DFT results

DFT (r2SCAN) gives Ir5B4 (P63/mmc) an optical reflectivity R at 450 nm of 49 %, an optical reflectivity R at 550 nm of 45 %, an optical reflectivity R at 633 nm of 51 % and an optical reflectivity R at 650 nm of 52 %.